Computed values

Formula & Space group & Case & Method & Remark & Result \\
\hline
In$_3$Ir$_2$ (0001) surface & P$\bar{3}$m1, #164 & 5.5 Å thin film & HISS & doubtful: it includes the strain energy of another functional's geometry & surface formation energy 1.25 J/m² \\
RhLiKF$_6$ & P312, #149 & - & HSE06 hybrid DFT & doubtful: the run may have ended in a false, metastable or unconverged electronic or spin state & calculated band gap 0.00 eV \\
BaAuIn2Si & I4mm & - & r2SCAN meta-GGA & - & formation energy -0.54 eV per atom \\
NbSnS2Se2 & C2/m & - & DFT-LDA & doubtful: it includes the strain energy of another functional's geometry & formation energy -0.66 eV per atom \\
Al$_3$Ga$_2$O$_8$ (100) surface & C2/m, #12 & 13.5 Å thin film & HSE06 hybrid DFT & doubtful: it includes the strain energy of another functional's geometry & surface formation energy 1.06 J/m² \\
MgY2ZrO6 & P21/c & neutral O vacancy (site 3 of 3), 40-atom cell, from the pure elements & r2SCAN+rVV10 & - & E$_{form}$ 7.27 eV \\
Ga$_2$IrRuSr (100) surface & I$\bar{4}$m2, #119 & 12.7 Å thin film & HSE03 & - & calculated band gap 0.00 eV \\
Sn$_4$NiIr & P4/mmm, #123 & - & MACE-MPA-0 (machine-learned potential) & - & K$_0$ 89 GPa \\